Computed values

(11-20)-oriented Ca2PI surface in R-3m, 4.3 Å film / AM05 (remark: doubtful: it includes the strain energy of another functional's geometry) / surface energy per unit area: 0.63 J/m^2
(11-20)-oriented CdSnAs2 surface in R-3m, 4.0 Å film / optB88-vdW / surface energy per unit area: 0.38 J/m^2
chalcopyrite CuGaS2 in I-42d, (110) surface, 3.8 Å film / LDA (remark: doubtful: it includes the strain energy of another functional's geometry) / surface energy per unit area: 0.66 J/m^2
NbGe2 in P6222, (0001) surface, 11.4 Å film / PBE / surface energy per unit area: 1.74 J/m^2
Ba2Sn in Pnma, (010) surface, 5.7 Å film / LDA (remark: doubtful: it includes the strain energy of another functional's geometry) / surface energy per unit area: 0.58 J/m^2
(11-20)-oriented Y2Sc2Si3 surface in P-6m2, 4.7 Å film / PBE (remark: doubtful: it includes the strain energy of another functional's geometry) / surface energy per unit area: 1.07 J/m^2
(11-20)-oriented GaAl3N4 surface in P3m1, 6.3 Å film / PBE / surface energy per unit area: 2.04 J/m^2
RhGe in Pnma, (001) surface, 6.5 Å film / PW91 (remark: doubtful: it includes the strain energy of another functional's geometry) / surface energy per unit area: 1.51 J/m^2